First-principles data

Task: estimate the r2SCAN meta-GGA result for Fe2GaC [C2/m] (remark: not the ground state).
Answer: volume 10.6 Å³ per atom

Task: estimate the GGA-PBEsol result for SrY2P [R-3m].
Answer: bulk elastic modulus 32 GPa

Task: estimate the rev-vdW-DF2 result for Y4AsSbBi2 [P2/m] (remark: doubtful: it includes the strain energy of another functional's geometry).
Answer: formation energy -1.15 eV atom⁻¹

Q: What does GGA-PBEsol give for CsAlH2 [Cmcm]?
A: The polycrystalline shear wave velocity is 1.585 km s⁻¹ and the θD from the mean sound velocity is 186.3 K.